DFT results

CuAl2 (space group I4/mcm), H-O pair (interstitial H and interstitial O), θ phase structure, 96-site supercell
functional: DFT (r2SCAN)
remark: not checked against measurements; only an order of magnitude, with no vibrational entropy
equilibrium log₁₀[c_pair/(c_1 c_2)] in dilute solution at 100 °C (c_1 and c_2 for unpaired atoms, all concentrations per host atom): 2.4
equilibrium log₁₀[c_pair/(c_1 c_2)] in dilute solution at 400 °C (c_1 and c_2 for unpaired atoms, all concentrations per host atom): 1.8

Mo (space group Im-3m), Ti-O pair (Ti on Mo's site and interstitial O), 108-site supercell
functional: RPBE on rescaled r2SCAN geometries
remark: not checked against measurements; only an order of magnitude, with no vibrational entropy
equilibrium log₁₀[c_pair/(c_1 c_2)] in dilute solution at 100 °C (c_1 and c_2 for unpaired atoms, all concentrations per host atom): 10.6
equilibrium log₁₀[c_pair/(c_1 c_2)] in dilute solution at 400 °C (c_1 and c_2 for unpaired atoms, all concentrations per host atom): 6.1

cubic NiAl (space group Pm-3m, No. 221), defect pair formed by two off-centre C-on-Ni substitutionals, CsCl type structure, 108-site supercell
functional: RPBE on rescaled r2SCAN geometries
remark: not checked against measurements; the lone C has another site of nearly the same energy; may include binding to the vacancy beside C; the two sharing one site, which wasn't tried, may be lower; only an order of magnitude, with no vibrational entropy
equilibrium log₁₀[c_pair/(c_1 c_2)] in dilute solution at 100 °C (c_1 and c_2 for unpaired atoms, all concentrations per host atom): 19.0
equilibrium log₁₀[c_pair/(c_1 c_2)] in dilute solution at 400 °C (c_1 and c_2 for unpaired atoms, all concentrations per host atom): 10.6

Ir (space group Fm-3m), Ti-N pair (Ti on Ir's site and interstitial N), 108-site supercell
functional: PBEsol on rescaled r2SCAN geometries
remark: not checked against measurements; only an order of magnitude, with no vibrational entropy
equilibrium log₁₀[c_pair/(c_1 c_2)] in dilute solution at 100 °C (c_1 and c_2 for unpaired atoms, all concentrations per host atom): 5.2
equilibrium log₁₀[c_pair/(c_1 c_2)] in dilute solution at 400 °C (c_1 and c_2 for unpaired atoms, all concentrations per host atom): 3.2

cubic Cu (space group Fm-3m, No. 225), interstitial N paired with Mn substituting for Cu, 108-site supercell
functional: RPBE on rescaled r2SCAN geometries
remark: not checked against measurements; only an order of magnitude, with no vibrational entropy
equilibrium log₁₀[c_pair/(c_1 c_2)] in dilute solution at 100 °C (c_1 and c_2 for unpaired atoms, all concentrations per host atom): 9.7
equilibrium log₁₀[c_pair/(c_1 c_2)] in dilute solution at 400 °C (c_1 and c_2 for unpaired atoms, all concentrations per host atom): 5.7

cubic Ta (space group Im-3m, No. 229), H-N interstitial pair, 108-site supercell
functional: PBEsol on rescaled r2SCAN geometries
remark: not checked against measurements; only an order of magnitude, with no vibrational entropy
equilibrium log₁₀[c_pair/(c_1 c_2)] in dilute solution at 100 °C (c_1 and c_2 for unpaired atoms, all concentrations per host atom): 1.2
equilibrium log₁₀[c_pair/(c_1 c_2)] in dilute solution at 400 °C (c_1 and c_2 for unpaired atoms, all concentrations per host atom): 0.9

Al (space group Fm-3m), H-N pair (interstitial H and interstitial N), 108-site supercell
functional: DFT (r2SCAN)
remark: not checked against measurements; only an order of magnitude, with no vibrational entropy
equilibrium log₁₀[c_pair/(c_1 c_2)] in dilute solution at 100 °C (c_1 and c_2 for unpaired atoms, all concentrations per host atom): 3.0
equilibrium log₁₀[c_pair/(c_1 c_2)] in dilute solution at 400 °C (c_1 and c_2 for unpaired atoms, all concentrations per host atom): 2.1

cubic Ag (space group Fm-3m, No. 225), In-Rh complex formed by replacing two Ag atoms with one In and one Rh, 108-site supercell
functional: PBEsol on rescaled r2SCAN geometries
remark: not checked against measurements; only an order of magnitude, with no vibrational entropy
equilibrium log₁₀[c_pair/(c_1 c_2)] in dilute solution at 100 °C (c_1 and c_2 for unpaired atoms, all concentrations per host atom): 3.7
equilibrium log₁₀[c_pair/(c_1 c_2)] in dilute solution at 400 °C (c_1 and c_2 for unpaired atoms, all concentrations per host atom): 2.6

hexagonal Ru (space group P63/mmc, No. 194), interstitial C paired with Al substituting for Ru, 96-site supercell
functional: RPBE on rescaled r2SCAN geometries
remark: not checked against measurements; the interaction reaches far, so further shells and periodic images may matter; only an order of magnitude, with no vibrational entropy
equilibrium log₁₀[c_pair/(c_1 c_2)] in dilute solution at 100 °C (c_1 and c_2 for unpaired atoms, all concentrations per host atom): 2.9
equilibrium log₁₀[c_pair/(c_1 c_2)] in dilute solution at 400 °C (c_1 and c_2 for unpaired atoms, all concentrations per host atom): 2.1

cubic Rh (space group Fm-3m, No. 225), N-O interstitial pair, 108-site supercell
functional: RPBE on rescaled r2SCAN geometries
remark: not checked against measurements; only an order of magnitude, with no vibrational entropy
equilibrium log₁₀[c_pair/(c_1 c_2)] in dilute solution at 100 °C (c_1 and c_2 for unpaired atoms, all concentrations per host atom): 3.0
equilibrium log₁₀[c_pair/(c_1 c_2)] in dilute solution at 400 °C (c_1 and c_2 for unpaired atoms, all concentrations per host atom): 2.0